formula & case & theory & remark & Maxwellian electron-impact ionization rate coefficient at T$_{e}$ = 2 eV [m³/s] & Maxwellian electron-impact ionization rate coefficient at T$_{e}$ = 3 eV [m³/s] & Maxwellian electron-impact ionization rate coefficient at T$_{e}$ = 5 eV [m³/s] & Maxwellian electron-impact ionization rate coefficient at T$_{e}$ = 10 eV [m³/s] \\
\hline
gaseous OCH2CF3 & name: 2,2,2-trifluoroethoxyl radical & binary-encounter-Bethe (BEB) theory on G0W0 levels//ωB97X-D3(BJ) & not checked against measurements & 3.4e-17 & 4.6e-16 & 4.8e-15 & 3.7e-14 \\
gaseous MoCl3(PMe3) & name: trichloro(trimethylphosphine)molybdenum & binary-encounter-Bethe (BEB) theory on G0W0 levels//ωB97X-D3(BJ) & not checked against measurements; a ground state's spin is unsure & 1.1e-15 & 7.9e-15 & 4.7e-14 & 2.3e-13 \\
gaseous RhCp(C2H4)2 & name: (cyclopentadienyl)bis(ethylene)rhodium & binary-encounter-Bethe (BEB) theory on G0W0 levels//ωB97X-D3(BJ) & not checked against measurements & 1.8e-15 & 1.1e-14 & 5.5e-14 & 2.5e-13 \\
gaseous Si(SiH3)F3 & name: trifluoro(silyl)silane & binary-encounter-Bethe (BEB) theory on G0W0 levels//ωB97X-D3(BJ) & not checked against measurements & 7.3e-17 & 9e-16 & 8.1e-15 & 5.3e-14 \\
gaseous WCl5(NMe3) & name: pentachloro(trimethylamine)tungsten & binary-encounter-Bethe (BEB) theory on Hartree-Fock orbitals with an ωB97M-V threshold & not checked against measurements; its ionization threshold is unsure & 4.7e-16 & 4.4e-15 & 3.3e-14 & 1.9e-13 \\
gaseous ReO3(NH2) & name: amidotrioxorhenium & binary-encounter-Bethe (BEB) theory on G0W0 levels//ωB97X-D3(BJ) & not checked against measurements & 1.3e-16 & 1.4e-15 & 1.1e-14 & 6.7e-14 \\
gaseous ZnEt2(NH3) & name: amminediethylzinc & binary-encounter-Bethe (BEB) theory on G0W0 levels//ωB97X-D3(BJ) & not checked against measurements & 6.9e-16 & 4.7e-15 & 2.8e-14 & 1.4e-13 \\
gaseous IrCp(CO)(thf) & name: carbonyl(cyclopentadienyl)(tetrahydrofuran)iridium & binary-encounter-Bethe (BEB) theory on G0W0 levels//ωB97X-D3(BJ) & not checked against measurements & 3.1e-15 & 1.5e-14 & 6.9e-14 & 2.9e-13 \\
gaseous SiFCl2Br & name: bromodichlorofluorosilane & binary-encounter-Bethe (BEB) theory on G0W0 levels//ωB97X-D3(BJ) & not checked against measurements & 1.9e-16 & 2e-15 & 1.6e-14 & 8.9e-14 \\
gaseous Al(vinyl)Cl & name: chloro(vinyl)aluminium & binary-encounter-Bethe (BEB) theory on G0W0 levels//ωB97X-D3(BJ) & not checked against measurements & 5e-16 & 3.5e-15 & 2e-14 & 9.6e-14 \\
gaseous Rh(NMe2) & name: (dimethylamido)rhodium & binary-encounter-Bethe (BEB) theory on G0W0 levels//ωB97X-D3(BJ) & not checked against measurements & 1.9e-15 & 9.2e-15 & 4e-14 & 1.6e-13 \\
gaseous MoOI2 & name: diiodooxomolybdenum & binary-encounter-Bethe (BEB) theory on G0W0 levels//ωB97X-D3(BJ) & not checked against measurements & 7.9e-16 & 5.8e-15 & 3.3e-14 & 1.5e-13 \\
gaseous CH2FBr & name: bromofluoromethane & binary-encounter-Bethe (BEB) theory on G0W0 levels//ωB97X-D3(BJ) & not checked against measurements & 1.6e-16 & 1.4e-15 & 9.6e-15 & 5.1e-14 \\
gaseous Cu(nacnac)(CNMe) & name: (N,N'-dimethyl-2,4-pentanediiminato)(methyl isocyanide)copper & binary-encounter-Bethe (BEB) theory on G0W0 levels//ωB97X-D3(BJ) & not checked against measurements & 2.3e-15 & 1.2e-14 & 5.7e-14 & 2.6e-13 \\
gaseous Co(SiH3) & name: (silyl)cobalt & binary-encounter-Bethe (BEB) theory on G0W0 levels//ωB97X-D3(BJ) & not checked against measurements & 5.4e-16 & 3.3e-15 & 1.7e-14 & 7.5e-14 \\
gaseous Ir(acac)(chd) & name: (acetylacetonato)(1,3-cyclohexadiene)iridium & binary-encounter-Bethe (BEB) theory on G0W0 levels//ωB97X-D3(BJ) & not checked against measurements & 2.4e-15 & 1.4e-14 & 6.9e-14 & 3.1e-13 \\